Computed values

Within r²SCAN+rVV10, Tl3AgPu2Se6 (C2/m) is found to have a NN Pu–Se separation of 2.83 Å, a NN Ag–Se separation of 2.85 Å and a NN Tl–Se separation of 3.24 Å. Within r²SCAN, Ni3Cu2Zn2 (C2/m) is found to have a d ln μ/d ln V of the magnetic moment μ of 5.08 and a bulk modulus of 168 GPa. HfRhGe2 (Pbam) was studied in r²SCAN, where its resistivity–mean free path product along the worst axis equals 36.2 ×10⁻¹⁶ Ω m². Within HSE06, Ag2InCl5 (Cm) is found to have a computed minimum direct energy gap of 2.87 eV and a computed energy gap including spin-orbit interaction of 2.85 eV.